Simulation summary

Bi$_2$MgHfO$_6$ [P2$_1$/c, no. 14], T/K = 300
functional: r²SCAN
frequency ω at which the normalized cumulative κ$_L$ reaches 50%: 41 cm-1
frequency ω at which the normalized cumulative κ$_L$ reaches 90%: 220 cm-1

SrMgSn [Pnma, no. 62], mobile holes (h⁺)
functional: r2SCAN with spin–orbit coupling
remark: The undoped crystal's own electrons and holes change the coefficient by 10 μV/K or more up to 10¹⁹ per cm³ at 300 K, up to 10²⁰ at 600 K and up to 10²⁰ at 900 K, and the second set's often at heavier doping and lower temperature too. Those values, of which some even have their sign reversed, hang on the overlap, and on giving electrons and holes the same relaxation time. r2SCAN can close a real gap. HSE06 gives these bands no gap
Seebeck coefficient α for a doping density of 1e+18/cm³ at 900 K: -45 μV K⁻¹
Seebeck coefficient α for a doping density of 1e+19/cm³ at 900 K: -37 μV K⁻¹
Seebeck coefficient α for a doping density of 1e+20/cm³ at 900 K: 36 μV K⁻¹
Seebeck coefficient α for a doping density of 1e+21/cm³ at 900 K: 67 μV K⁻¹